| Formula | Space group | System | Functional | Remark | Result |
|---|---|---|---|---|---|
| CaN$_5$Ti$_4$ | R$\bar{3}$m, #166 | - | DFT (r2SCAN) | - | ΔE$_f$ -1.8 eV per atom |
| C$_2$ScW | P6$_3$/mmc, #194 | - | DFT (r2SCAN) | - | ΔE$_f$ -0.5 eV per atom |
| Nd$_3$SrTe$_4$ | R$\bar{3}$m, #166 | - | DFT (r2SCAN) | - | atomic volume 33 Å^3/atom |
| Ba$_3$Sb | C2/m, #12 | - | r2SCAN+rVV10 | - | signed spin polarisation of the current (majority +, minority −) 84 %; rms electron velocity at the Fermi level 1.71 10⁵ m/s; lowest Drude plasma frequency in any crystal direction 0.55 eV; ρλ figure of merit 182.7 10⁻¹⁶ Ω m²; resistivity–mean free path product along the most favorable axis 129.8 10⁻¹⁶ Ω m²; ρλ along the worst axis 279.5 10⁻¹⁶ Ω m² |
| La$_2$Nd$_2$O$_5$ | C2/m, #12 | - | DFT (r2SCAN) | - | ΔE$_f$ -3.2 eV per atom |
| HMo$_3$V$_2$ | I$\bar{4}$m2, #119 | (1 0 2) surface plane | DFT (r2SCAN) | - | surface energy 3.0 J/m^2 |
| SmHgW2O8 | P-1 | - | DFT (r2SCAN) | - | atomic volume 15 Å^3/atom |
| Ag$_6$Ge$_6$P$_{12}$PbSi$_2$Sn | Cm, #8 | pair: Ge Sn | a learned potential | - | energy cost of the most favorable two-atom site exchange from a machine learning interatomic potential, in cells relaxed by that potential and not by DFT 0.01 eV; MLIP energy of the most stable alternative ordering relative to the crystal (smallest cells, or any cell if clearly below the crystal, relaxed with the MLIP but not DFT) 0.0 meV per atom |
| CsAu3S2 | P-3m1 | temperature: 300 | DFT (r2SCAN) | - | lattice thermal conductivity along the c axis at 300 K (BTE, r2SCAN) 0.23 W m⁻¹ K⁻¹ |
| Al$_{12}$AuY$_4$ | Im$\bar{3}$m, #229 | - | DFT (r2SCAN) | - | net spin moment 0.0 Bohr magnetons per atom |
| CoNiBe3 | I4mm | - | DFT (r2SCAN) | - | ρ(300 K) 8 μΩ·cm |
| NaSiB6 | Imma | - | hybrid DFT (HSE06) | - | calculated band gap E$_g$ 2.7 eV |
| Ta2VRe2 | I4mm | (105) surface | DFT (r2SCAN) | - | surface energy 3.3 J/m^2 |
| VW6O12 | P1 | - | DFT (r2SCAN) | - | phonon mean free path at which the normalized cumulative κ$_L$ reaches 0.5 (BTE with r2SCAN, T = 300 K) 123.8 nm; 4-phonon to total scattering rate ratio for heat-carrying modes (phonon BTE, r2SCAN, 300 K) 3.1 %; ratio of polycrystalline to single-crystal lattice thermal conductivity for 50 nm grains at 300 K in r2SCAN 33 % |
| RaNbO3 | Pm-3m | (211) surface | DFT (r2SCAN) | - | surface energy 1.3 J/m^2 |
| Ag$_2$CuO$_4$ | Pc, #7 | - | r2SCAN+U | - | crystal density 6.72 g/cm³; energy above the convex hull of competing phases 26 meV per atom |
| N$_{22}$Nb$_3$Si$_8$Ti$_2$W$_5$ | P3m1, #156 | - | DFT (r2SCAN) | - | crystal density 7.28 g/cm³; energy above the convex hull of competing phases 44 meV per atom; cohesion energy 6.43 eV per atom; N(E$_F$) 0.12 per eV per atom |
| CsNiO2 | P-1 | - | r2SCAN+U | - | crystal density 5.11 g/cm³; energy above the convex hull of competing phases 26 meV per atom |
| MnPRb | P4/nmm, #129 | - | Boltzmann equation in r2SCAN+rVV10 | without scattering by spins | minimum over directions of the lattice thermal conductivity (LTC) at 300 K using r²SCAN with a dispersion correction 1.82 W m⁻¹ K⁻¹; mean κ$_{lat}$ at T = 300 K obtained by solving the phonon Boltzmann equation with r2SCAN force constants 5.86 W m⁻¹ K⁻¹ |
| Cs$_2$Cu$_2$Se$_4$Ti | P4$_2$/mcm, #132 | - | r2SCAN+rVV10 | - | ΔE$_f$ -1.1 eV per atom |
| NbO$_6$V$_2$ | Pc, #7 | - | Meep, on r2SCAN+U with the gap of HSE06 | - | wire grid polarizer contrast ratio at 193 nm 35.7 dB; TM transmittance of the wire-grid polarizer at 193 nm 26 % |
| hexagonal WC | P-6m2 | wavelength: 633, thickness: 10 | PBEsol, from the optical spectrum | - | plasma frequency ω$_p$ of the free electrons 3.32 eV |
| Be$_2$PdSSe$_2$ | P$\bar{4}$m2, #115 | - | hybrid DFT (HSE06) | - | calculated band gap E$_g$ 1.3 eV |
| Ge2TeO6 | P-31m | - | r2SCAN+rVV10 | - | atomic volume 11 Å^3/atom |